Computed values

CrWSi (space group I4/mmm), (001) face, ISPIN = 1 by PBEsol -> γ_surf 1.7 J m-2
SnPb4Au2Pt4Zr4Mg (space group I-4), (132) face by r²SCAN+rVV10 (remark: may be polar) -> γ_surf 1.5 J m-2
Pd4IrSb5 (space group C2/c), (010) face by r2SCAN -> γ_surf 0.7 J m-2
LiBiO4H2 (space group P2_1/c), (001) face by r²SCAN+D4 -> γ_surf 0.8 J m-2
Al2LaAs3 (space group Cmc2_1), (010) face by r2SCAN -> γ_surf 0.7 J m-2
CrCs2O4 (space group Cmc2_1), (111) face, ISPIN = 1 by r2SCAN (remark: perhaps lowered by a distortion) -> γ_surf 0.3 J m-2
GaS2 (space group P-1), (010) face by r²SCAN+rVV10 -> γ_surf 0.1 J m-2
La2ON (space group R-3m), (10-17) surface by r2SCAN -> γ_surf 0.9 J m-2
Na2AgSb (space group Cmcm), (100) surface by r2SCAN -> γ_surf 0.3 J m-2
Ga3Ba12O4 (space group Im-3), (111) face by r²SCAN+rVV10 -> γ_surf 0.6 J m-2
In3Hf5N3 (space group R3m), (0001) face by r2SCAN -> γ_surf 0.8 J m-2
ZnB6N6 (space group P31m), (0001) surface by r2SCAN -> γ_surf 0.0 J m-2
Na2As7Te12 (space group C2/m), (011) face by r2SCAN (remark: perhaps lowered by a distortion) -> γ_surf 0.1 J m-2
Rh2ZrMg (space group P6_3/mmc), (11-20) face by r2SCAN -> γ_surf 1.6 J m-2
AcO (space group R-3m), (0001) face by r²SCAN+rVV10 -> γ_surf 0.6 J m-2
In2SrBa2O6 (space group C2/m), (110) face by r2SCAN -> γ_surf 0.7 J m-2
SnBaAs2 (space group I4/mcm), (110) face by r²SCAN+rVV10 -> γ_surf 0.6 J m-2
Hg2CdTe2S (space group Cmc21), (110) surface by r²SCAN+rVV10 -> γ_surf 0.3 J m-2
Sc3ZrP4 (space group C2/m), (31-1) surface by r2SCAN -> γ_surf 0.8 J m-2
W3ScB4 (space group Amm2), (100) face by r2SCAN -> γ_surf 2.8 J m-2
In3Te2Se2 (space group C2/m), (31-1) face by r²SCAN+rVV10 -> γ_surf 0.4 J m-2
Re3Mo3InTe6Se2 (space group R3), (01-12) face by r²SCAN+rVV10 (remark: may be polar) -> γ_surf 0.5 J m-2
Cu3Au-type Ni3Mn, (221) face by r2SCAN -> γ_surf 2.4 J m-2
NiTiGe (space group Pnma), (101) face, ISPIN = 1 by r2SCAN -> γ_surf 2.1 J m-2
Rh3Ni2Ta10 (space group Pnnm), (101) face, ISPIN = 1 by r2SCAN -> γ_surf 2.7 J m-2
Sc8C2N3 (space group C2/m), (20-1) face by r2SCAN -> γ_surf 1.3 J m-2
AlFeNa2O4 (space group Pc), (101) face by r²SCAN+U (remark: may be polar) -> γ_surf 1.3 J m-2
Er2Rb3SbS6 (space group C2/m), (130) face by r2SCAN -> γ_surf 0.4 J m-2
Sn23Bi2Sr7O32 (space group P1), (010) face by r2SCAN (remark: may be polar) -> γ_surf 0.4 J m-2
Ga2Ni3Ge (space group P6/mmm), (20-21) face, ISPIN = 1 by r2SCAN -> γ_surf 1.6 J m-2
Rh3PbO6 (space group Cmcm), (001) face by r2SCAN -> γ_surf 0.4 J m-2
Al16Fe7Ti6 (space group Fm-3m), (110) face by r2SCAN -> γ_surf 1.9 J m-2